First-principles data

Task: estimate the DFT-PBEsol result for a freestanding sheet of Ge2Bi3SbTe8 (+1.5% biaxial strain in its plane).
Answer: energy relative to the unstrained cell 3.121 meV/atom and mean in-plane stress, positive in tension 1.526 N/m

Task: estimate the DFT (LDA) result for SnSeTe in No. 156 (-2.25% uniaxial strain along [1-100]).
Answer: volume 26 Å³/atom

Q: What does DFT-PBE give for TaNbWC3 in No. 190?
A: The volume is 12 Å³/atom.

Task: estimate the MACE-MPA-0 (machine-learned potential) result for TiHf2NbO8 in No. 65 (+1.6% biaxial strain in the (001) plane).
Answer: volume 12 Å³/atom